the metathesis reaction NbH$_2$Cl$_3$ + SiH$_4$ → NbH$_3$Cl$_2$ + SiH$_3$Cl in the gas phase was studied in ωB97X-D3(BJ), where its entropy change from separated reactants to the transition state on the singlet potential energy surface at 298 K and 1 bar equals -157.1 J/(mol K) and its change in zero-point energy on going from the free reactants to the singlet transition state equals 10.3 kJ mol⁻¹.
Within HSE06 hybrid DFT, interstitial Mo in rutile TiO2 (space group P42/mnm) (remark: a lower state may be missing; less sure for a partly filled d or f shell; a charge may not be stable; the host's gap is unsure; the guest may have taken a host atom's site; this method missed its lab check) is found to have a (+5/+4) defect level above the top of the valence band of 2.58 eV, a (+5/+4) defect level below the bottom of the conduction band of 0.84 eV, a (+4/+3) defect level above the top of the valence band of 2.77 eV and a (+4/+3) defect level below the bottom of the conduction band of 0.65 eV.
A C atom (bonded to H and 2 C; C-C 1.41 Å; one of 4 alike) of intact adsorbed aniline on F-covered AlN(0001) (3 F per 4 topmost Al) (coverage = 1.00/nm2) was studied in PBEsol ΔSCF on r2SCAN+rVV10 geometries (remark: its lab check passed, but had no case like this; the slab has an unscreened polarization field; the slab's own field lowers the top's lines by roughly 0.55 eV against the substrate's; a bond of the surface opens), where its C 1s core-level binding energy (CLBE, from the surface's pre-adsorption vacuum level, aligned to one measured peak) equals 291.24 eV.
Within LAK on r2SCAN geometries, a Ga atom (neighbours O at 1.90, 1.91, 1.97, 2.00 and 2.03 Å; H at 2.02 Å; nearest metal Ga at 2.81 Å; 1.86 Å from the defect) at an O vacancy holding one H (charge 0; as H on metal; the missing O was bonded to 3 Ga; nearest metals Ga at 1.9 Å, Ga at 1.9 Å, Ga at 2.5 Å, Ga at 3.3 Å and Ga at 3.5 Å) in amorphous In-Ga mixed oxide with a molar In-to-Ga ratio of 1:5 (remark: not checked against measurements; a learned potential made the glass; the isotropic part lacks core polarization; this form is never the stable one in HSE06) is found to have a ⁶⁹Ga Fermi-contact hyperfine constant of 80.2 MHz, a gallium-69 principal hyperfine value of least magnitude of 76.0 MHz, an intermediate-magnitude principal value of the ⁶⁹Ga hyperfine tensor of 76.2 MHz and a ⁶⁹Ga hyperfine principal value (largest in magnitude) of 88.4 MHz.
zinc blende ZnS with Ca on 25% of the cation sites (stress-free, one quasi-random Zn36Ca12S48 cell) was studied in GGA-PBEsol (remark: not checked against measurements), where its energy relative to the wurtzite-type (B4) structure equals 27.9 meV per formula unit.
A Sb-site vacancy next to the H interstitial ($\mathrm{V_{Sb}}$–$\mathrm{H_{i}}$) in zinc-blende gallium antimonide (lowest-energy configuration for each charge state) was studied in HSE06 hybrid DFT (remark: not checked against measurements), where its (+2/0) defect level above the top of the valence band equals 0.25 eV, its pressure coefficient of ε(+2/0) − E$_V$ equals -109 meV/GPa and its d[E$_C$ − ε(+2/0)]/dP equals 262 meV/GPa.
An O atom (bonded to 4 In; 3.18 Å from the defect) at interstitial H (charge -1; as a hydroxyl; nearest metals In at 2.3 Å, In at 2.7 Å, In at 2.7 Å, In at 2.8 Å and In at 3.1 Å) in In$_2$O$_3$ (amorphous) was studied in LAK on r2SCAN geometries (remark: such values missed their lab check; a learned potential made the glass; it may ionize in a larger cell; metals trap two of the electrons, and in HSE06 such forms are almost never as stable as charge +1; includes a lasting rearrangement of the glass), where its ¹⁷O quadrupolar coupling constant C_Q equals 4.43 MHz.
hexagonal La$_2$O$_3$(0001), originally bare, after O-to-Cl substitution of 7.5 O per nm² at 2 Cl per replaced O (cell area 1.20 nm²) was studied in rev-vdW-DF2//r2SCAN+rVV10 (remark: a rebuilt layer, which a real surface needn't reach), where its ΔE$_{vac}$ vs. the unmodified surface (referenced to the potential deep in the slab) equals 1.54 eV.
A surface Ti atom (bonded to 8 Si, and to Cl of the adsorbate; 0.1 Å above the adsorbate-free surface's top heavy atom; one of 3 alike) beside reacted WCl6 (split into Cl3W (on Si and Ti) and 3 × Cl (on Ti)) on clean C54-TiSi$_2$(001) slab (coverage = 0.64/nm2) was studied in r2SCAN ΔSCF on r2SCAN+rVV10 geometries (remark: its lab check passed, but had no case like this; the thin slab distorts; the surface is metastable, as it has a lower form; its calibration, in a metal, may not carry over; other products may be lower), where its Ti 2p3/2 binding energy (referenced to the Fermi level, calibrated to one measured line) equals 454.25 eV.
A Zn atom (bonded to 4 O at 1.88 to 2.03 Å) in amorphous oxide with a metal composition of In:Ga:Zn = 3:2:1 (quenched structure 5, no defects) was studied in LAK on r2SCAN geometries (remark: such values missed their lab check; a learned potential made the glass), where its QCC C_Q for Zn-67 equals -22.8 MHz.
Within HSE06+D3(BJ)//r2SCAN+rVV10, Co_6/m-ZrO$_2$($\bar{1}$11) (clean surface) (most favorable adsorption geometry found, cluster unreacted with the surface) (remark: the same calculation in r2SCAN+rVV10 missed its lab check; rests on an intact structure that is metastable against reacting with the surface) is found to have a cluster binding energy per atom vs. separated adatoms on the surface (positive = bound) of 0.97 eV.
one H dopant at a first-layer Nb lattice site of the Nb(110) slab (H against the vacancy wall, formation of the vacancy counted) was studied in RPBE on rescaled rev-vdW-DF2 geometries (remark: the same calculation in rev-vdW-DF2 missed its lab check on pure metals; metastable, as the impurity lies lower away from the site), where its substitution energy of H for Nb, H from gaseous ½ H$_2$, Nb returned to solid Nb equals 0.63 eV and its impurity segregation energy, E(this site) − E(same site type 4.6 Å deep) equals -1.41 eV.